DFT results

According to DFT-PBEsol, antipolar orthorhombic Hf0.5Zr0.5O2 (Pbca) with 3.12% of the cations replaced by Gd and 1.56% of the anions by F (stress-free, one quasi-random Zr16Hf15GdO63F cell) (remark: not checked against measurements) has a shortest edge of the pseudocubic cell of 5.020 Å, a middle edge of the pseudocubic cell of 5.075 Å and a longest edge of the pseudocubic cell of 5.243 Å.